{"formula": "tantalum trialuminide", "sg": "I4/mmm", "case": "randomly distributed Ta vacancies, DO22 structure, 6.2 defects/100 lattice sites = 25% of Ta positions", "xc": "DFT-PBEsol", "shortest Ta–Ta distance [Å]": 3.75, "smallest separation between any tantalum atom and its nearest aluminum neighbour [Å]": 2.68, "shortest Al–Al distance [Å]": 2.64}
{"formula": "TaSi2", "sg": "P6222", "case": "randomly placed Ta vacancies, 3.2 per 100 lattice sites, or 10% of the Ta sites", "xc": "DFT-PBEsol", "shortest Ta–Ta distance [Å]": 3.15, "smallest separation between any tantalum atom and its nearest silicon neighbour [Å]": 2.56, "shortest Si–Si distance [Å]": 2.44}